Simulation summary

Calculations on MgCo5MnO12 [P1] with r2SCAN+U+rVV10 yield a formation energy of -1.3 eV/atom.

With r2SCAN+U+rVV10, we obtain for Rb2CoBr4 [Pnma] a mean Bader basin volume (Rb) of 29.5 Å³, a mean Bader basin volume (Co) of 13.7 Å³ and a mean Bader basin volume (Br) of 41.3 Å³.

Calculations on LaAu3In7 [R-3c] with DFT (r2SCAN) yield a volume of 23 Å³/atom.

Calculations on Sr(AsF6)2 [Pm-3m] with hybrid DFT (HSE06) yield a theoretical band gap of 7.3 eV.

Calculations on Hf2TiNi3PdAs4 [Pm] with DFT (r2SCAN) yield a mean Bader charge (Hf) of 1.67 e, a mean Bader charge (Ti) of 1.43 e, a mean Bader charge (Ni) of -0.17 e, a mean Bader charge (Pd) of -0.62 e and a mean Bader charge (As) of -0.91 e.

Calculations on RaSr2Sb2 [P-3m1] with r2SCAN+rVV10 yield a nearest neighbours (Sr–Sb) of 3.29 Å and a nearest neighbours (Ra–Sb) of 3.77 Å.

With DFT (r2SCAN), we obtain for La2Ag2In3 [C2/m] a colour CIELAB (L*) of 80, a colour CIELAB (a*) of -1, a colour CIELAB (b*) of 6 and a colour CIELAB (C*) of 6.

With DFT (r2SCAN), we obtain for NaC2O3N2H3 [P21/m] a nearest neighbours (O–H) of 0.99 Å, a nearest neighbours (C–H) of 1.08 Å, a nearest neighbours (O–N) of 1.28 Å, a nearest neighbours (C–N) of 1.30 Å and a nearest neighbours (Na–O) of 2.38 Å.

With DFT (r2SCAN), we obtain for Mg4Au [I4/m] (remark: elastically unstable) an elastic constant (C16) of 20.6 GPa.

Calculations on Pd14ZnAl [P4/mmm] with DFT (r2SCAN) yield a plasma frequency of 4.84 eV, a rms Fermi velocity of 3.60 ×10⁵ m/s, a resistivity times mean free path of 9.17 ×10⁻¹⁶ Ω m², a lowest plasma frequency of 4.34 eV, a highest plasma frequency of 5.07 eV and a resistivity times mean free path along best axis of 8.54 ×10⁻¹⁶ Ω m².

Calculations on CaIn2P2 [P63/mmc] with r2SCAN shifted to the HSE06 gap yield a refractive index at 589 nm (across c) of 3.60 and a refractive index at 589 nm (along c) of 3.91.

Calculations on Cs2CdO2 [C2/m] with r2SCAN+rVV10 yield a hole mass (at 13° from a) of 2.6 m_e, a hole mass (at 13° from the normal to the ab plane) of 4.3 m_e and a hole mass (along b) of 20 m_e.

With DFT (r2SCAN), we obtain for MnRh2IrS8 [P2/m] a mean Bader basin volume (Mn) of 9.1 Å³, a mean Bader basin volume (Rh) of 14.0 Å³, a mean Bader basin volume (Ir) of 15.5 Å³ and a mean Bader basin volume (S) of 16.9 Å³.

With DFT (r2SCAN), we obtain for Sc4Ru2GaSn [R-3m] a formation energy of -0.6 eV/atom.

With r2SCAN + SOC, we obtain for TlAgTe3 [C2/c] a valence spin splitting of 0.00 meV, a valence spin splitting coefficient α of 0.00 eV Å, a conduction spin splitting of 0.00 meV and a conduction spin splitting coefficient α of 0.00 eV Å.

With DFT (r2SCAN), we obtain for LaNiPdSnSb [P4/nmm] a quadrupole coupling size (Sb) of 32.3 MHz and a highest NQR line (Sb) of 9.70 MHz.